Co6CuNi3Ru6 (No. 42)
functional: LDA
remark: doubtful: it includes the strain energy of another functional's geometry
ΔH_f: 0.18 eV per atom

In3Ru (No. 136)
functional: PET-OMAD-S (machine-learned potential)
ΔH_f: -0.15 eV per atom

Ag6Au2In (No. 71)
functional: SOGGA
remark: doubtful: it includes the strain energy of another functional's geometry
ΔH_f: -0.06 eV per atom

Ag2Cu7 (No. 71)
functional: MACE-MPA-0 (machine-learned potential)
ΔH_f: 0.05 eV per atom

Mo2Ru3W (No. 187)
functional: WC
remark: doubtful: it includes the strain energy of another functional's geometry
ΔH_f: 0.08 eV per atom

CdCsLuTe3 (No. 63)
functional: r2SCAN
ΔH_f: -1.25 eV per atom

ordered Ge0.5Si0.5C (No. 156)
functional: PBEsol
ΔH_f: 0.46 eV per atom

HfNaNbO6Sr (No. 131)
functional: r2SCAN
ΔH_f: -3.25 eV per atom